formula & space group & case & method & remark & result \\
\hline
diamond cubic Si & Fd-3m & Al on Si's site next to interstitial Fe, charge +1, spin 2, about Cs symmetry, nucleus: Si with 3 Si at 2.35 to 2.40 Å, 1 Al at 2.51 Å and 1 Fe at 2.61 Å, 2.61 Å from the atom with the most spin, mean of 2 alike & HSE & - & spin-up minus spin-down electron count in the atom's Voronoi cell 0.090 electrons; s-projected spin magnetization within the atom's PAW sphere 0.005 electrons; p contribution to the site's PAW-sphere spin magnetisation 0.037 electrons \\
4H-SiC & P63mc & interstitial N next to interstitial N, 4H polytype, charge +1, spin 1/2, about C1 symmetry, nucleus: Si with 4 C at 1.85 to 1.90 Å, 2.78 Å from the atom with the most spin & PBEsol on HSE06 geometries & this charge is never the stable one & spin-up minus spin-down electron count in the atom's Voronoi cell 0.061 electrons \\